* monoclinic Ga5AlAs6 in #6, on the lattice of Ga5AlP6: HSE06@PBE calculated smallest direct gap 1.834 eV